First-principles data

Crystal, System, Functional, Remark, ETS relative to the gas-phase reactant [eV]
the reaction N2H4* → NH2NH* + H* on Ru(0001) precovered with 1.9 (MeCp) per nm², 1.59 nm² cell, r²SCAN+rVV10//rev-vdW-DF2, the same calculation in rev-vdW-DF2 missed its lab check on clean surfaces' barriers; any barrier to entering the layer is left out, -0.57
step Mo((CH3)3CN)2(N(CH3)2)2* ⟶ Mo((CH3)3CN)2(N(CH3)2)* + N(CH3)2* over Mo(110) bearing 4.6 × 10¹⁴ CO cm⁻², 1.75 nm² cell, r²SCAN+rVV10//rev-vdW-DF2, the same calculation in rev-vdW-DF2 missed its lab check on clean surfaces' barriers; any barrier to entering the layer is left out, -4.37